Calculations on the (11-20) surface of MgBe2P2 in P-3m1 (5.4 Å film) with WC yield an ionization energy of 5.09 eV.
With mTASK, we obtain for the (110) surface of BaHfWN4 in P21/m (7.9 Å film) an ionization energy of 3.32 eV.
Calculations on the (001) surface of NaCl (5.6 Å thick film) with HSE06@PBE yield an ionization energy of 7.86 eV. Experimentally, NaCl (Fm-3m) has an ionisation energy of 8.54 eV (photoelectric threshold).
Calculations on the (100) surface of In4S3Se3 in C2 (4.9 Å film) with HSE06 hybrid DFT yield an ionization energy of 6.55 eV.